First-principles data

Formula, Space group, Functional, Cell volume per atom [Å3/atom]
Fe2 Mn1 Sn1, "I4mm, No. 107", r²SCAN, 14.7